[r2SCAN meta-GGA] Sr2ScAlO5 (strontium scandium aluminum oxide) (space group Ima2) (remark: signs depend on the cell's orientation): ionic part of the EO coefficient r33 = -2.00 pm/V, ionic part of the EO coefficient r13 = 0.73 pm/V, ionic part of the EO coefficient r42 = 0.16 pm/V, ionic part of the EO coefficient r51 = 0.14 pm/V, ionic part of the EO coefficient r23 = -0.29 pm/V
[r2SCAN meta-GGA] Ag2HgSiS4 (space group I-42m) (remark: signs depend on the cell's orientation): ionic part of the EO coefficient r63 = 3.98 pm/V, ionic part of the EO coefficient r41 = 3.54 pm/V
[r2SCAN meta-GGA] MgAl6O10 (magnesium aluminum oxide) (space group Cm) (remark: signs depend on the cell's orientation): ionic part of the EO coefficient r33 = -0.07 pm/V, ionic part of the EO coefficient r13 = -0.05 pm/V, ionic part of the EO coefficient r23 = -0.05 pm/V, ionic part of the EO coefficient r11 = -0.05 pm/V, ionic part of the EO coefficient r31 = -0.03 pm/V, ionic part of the EO coefficient r51 = 0.00 pm/V
[r2SCAN and r2SCAN+rVV10] Ba2SiSe5 (space group Cm) (remark: signs depend on the cell's orientation): ionic part of the EO coefficient r33 = -5.05 pm/V, ionic part of the EO coefficient r11 = 2.51 pm/V, ionic part of the EO coefficient r21 = 1.18 pm/V, ionic part of the EO coefficient r62 = 0.91 pm/V, ionic part of the EO coefficient r13 = 1.10 pm/V, ionic part of the EO coefficient r42 = -2.15 pm/V
[r2SCAN meta-GGA] GaAlO3 (space group Pna21) (remark: signs depend on the cell's orientation): ionic part of the EO coefficient r51 = -0.53 pm/V, ionic part of the EO coefficient r23 = 0.32 pm/V, ionic part of the EO coefficient r33 = -0.09 pm/V, ionic part of the EO coefficient r42 = -0.18 pm/V, ionic part of the EO coefficient r13 = 0.04 pm/V
[r2SCAN meta-GGA] MgBeS2 (space group Cm) (remark: signs depend on the cell's orientation): ionic part of the EO coefficient r42 = -0.94 pm/V, ionic part of the EO coefficient r23 = -0.73 pm/V, ionic part of the EO coefficient r11 = 0.78 pm/V, ionic part of the EO coefficient r62 = -0.39 pm/V, ionic part of the EO coefficient r53 = -0.47 pm/V, ionic part of the EO coefficient r33 = 0.09 pm/V
[r2SCAN and r2SCAN+rVV10] potassium diselenide (K2Se2) (space group P-62m) (remark: signs depend on the cell's orientation): ionic part of the EO coefficient r11 = -0.10 pm/V
[r2SCAN meta-GGA] ZnAlAsS (space group R3m) (remark: signs depend on the cell's orientation): ionic part of the EO coefficient r51 = -0.15 pm/V, ionic part of the EO coefficient r22 = -0.02 pm/V, ionic part of the EO coefficient r13 = -0.10 pm/V, ionic part of the EO coefficient r33 = -0.52 pm/V